Crystal	Space group	System	Functional	Remark	Work function Φ [eV]
Ba2PtSi	Amm2	(010) surface, 10.1 Å film	PBEsol	-	2.56
(100) Sn₂ZnLu surface	P4/nmm, no. 129	t_film = 6.4 Å	PBEsol	-	4.31
(101̄0) AlIn₂As₃ surface	P3̄m1, no. 164	t_film = 16.9 Å	LDA	-	4.56
Hf2Zr2CN	Cmmm	(100) surface, 7.5 Å film	r²SCAN+SOC	-	3.49
(112̄0) GaRhLa surface	P6₃/mmc, no. 194	t_film = 4.4 Å	PBEsol	-	3.06
ThPd2Ge2	I4/mmm	(100) surface, 6.4 Å film	PBEsol	-	4.19
Zn₃Ag₃Mg	-	film with its surfaces parallel to the (0001) planes, about 9 Å thick, orientation given in the ordered crystal's axes, with gold in place of the outermost silver	HSE06	-	4.55
InPt₅	-	film with its surfaces parallel to the (010) planes, approx. thickness 12 Å, Ag instead of the outermost Pt	r2SCAN	-	4.17
La6Ag5Al	Cmmm	(100) surface, 7.9 Å film	PBEsol	-	3.10
(100) InAg₂Au surface	I4̄m2, no. 119	t_film = 4.2 Å	HSE06	-	4.23
WTa₂B₂	-	film with its surfaces parallel to the (100) planes, ~12 Å thick, indexed on the ordered crystal's axes	r2SCAN	-	4.26
ScNiAlN	P4/nmm	(100) surface, 5.0 Å film	HSE06	-	3.65
(100) AlB₂As₃ surface	I4̄m2, no. 119	t_film = 8.9 Å	TASK	doubtful	4.53
(001) AlAg₂ surface	C2/c, no. 15	t_film = 4.6 Å	r2SCAN	-	4.56
(001) CuAg₂Co₂ surface	C2/m, no. 12	t_film = 11.0 Å	HSE12s	doubtful	4.15
Fe5Pt2PdNi2	Pmmm	(110) surface, 4.3 Å film	r2SCAN	-	4.79
(110) Pd₂TiZr surface	P4/mmm, no. 123	t_film = 10.8 Å	HSE06	-	3.81
Zn₆Pt₃Sr₂	-	film with its surfaces parallel to the (101̄0) planes, about 13 Å thick, orientation given in the ordered crystal's axes, with palladium in place of the outermost platinum	r2SCAN	-	3.14
(101) CoFe₄Si surface	P4/mmm, no. 123	t_film = 10.6 Å	HSE06	-	3.84
Ti6Bi2N	-	(0001) film, about 14 Å thick (on the ordered crystal's own axes), with As for the outermost Bi	r2SCAN	doubtful	3.94
(010) PdSr₃P₄ surface	Immm, no. 71	t_film = 13.6 Å	PBEsol	-	3.38
(100) SnInCu₂ surface	Pmmn, no. 59	t_film = 8.2 Å	PBEsol	-	4.49
Ba2LaO3	-	(001) film, about 12 Å thick (on the ordered crystal's own axes), with Ca for the outermost Ba	r2SCAN	-	2.89
(010) SnAu₅Y₆ surface	Cmmm, no. 65	t_film = 22.8 Å	vdW-DF2	-	3.78
Rh2Co3Ni	P3m1	(11-20) surface, 3.9 Å film	vdW-DF-cx	-	4.24
Ti3MoGa2	P4/mmm	(110) surface, 9.0 Å film	r2SCAN	-	4.55
HfAg	P4/nmm	(001) surface, 13.1 Å film	r2SCAN	-	4.33
(001) AlIn₆Mg₅ surface	Immm, no. 71	t_film = 6.8 Å	r2SCAN	-	4.01
(110) Zn₂ZrSc surface	P4/mmm, no. 123	t_film = 6.9 Å	HSE06	-	3.90
CaLaS2	-	(110) film, about 12 Å thick ({100} on the underlying cubic axes), with Sr for the outermost Ca	WC	-	1.82
SrMg2In6	Immm	(100) surface, 8.9 Å film	r2SCAN	-	3.84
(100) PdCo₃ surface	I4/mmm, no. 139	t_film = 7.2 Å	PBEsol	-	4.79